tetragonal ordered Sr$_{0.5}$Ca$_{0.5}$F$_{2}$ (space group #123) by r²SCAN -> G-modulus 38 GPa, Young's modulus of elasticity 100 GPa
triclinic Na$_{2}$Sr$_{4}$(O$_{2}$)$_{5}$ (space group #2) by r²SCAN -> G-modulus 28 GPa, Young's modulus of elasticity 73 GPa
hexagonal MoTeSe (space group #187) by r2SCAN+rVV10 -> G-modulus 31 GPa, Young's modulus of elasticity 75 GPa
cubic Ta$_{4}$Si$_{3}$O$_{16}$ (space group #217) by r²SCAN -> G-modulus 60 GPa, Young's modulus of elasticity 160 GPa
tetragonal Sr$_{3}$Al$_{10}$Si$_{2}$ (space group #139) by r²SCAN -> G-modulus 34 GPa, Young's modulus of elasticity 87 GPa
monoclinic Mn$_{2}$Ga$_{3}$Se$_{6}$ (space group #12) by r2SCAN+rVV10 -> G-modulus 19 GPa, Young's modulus of elasticity 48 GPa
Sc2Hf8Sn2N9 (space group P4/mmm) by r²SCAN -> G-modulus 104 GPa, Young's modulus of elasticity 263 GPa
rhombohedral La$_{2}$GeS (space group #166) by r²SCAN -> G-modulus 36 GPa, Young's modulus of elasticity 92 GPa
hexagonal V$_{3}$MoN$_{5}$ (space group #186) by r²SCAN -> G-modulus 253 GPa, Young's modulus of elasticity 612 GPa
triclinic Al$_{2}$Si$_{4}$O$_{10}$(O$_{2}$) (space group #2) by r2SCAN+rVV10 -> G-modulus 40 GPa, Young's modulus of elasticity 98 GPa
Ta3Fe4AlSb2 (space group Imm2) by r²SCAN -> G-modulus 111 GPa, Young's modulus of elasticity 280 GPa
cubic Mo$_{3}$PtN (space group #221) by r²SCAN -> G-modulus 159 GPa, Young's modulus of elasticity 406 GPa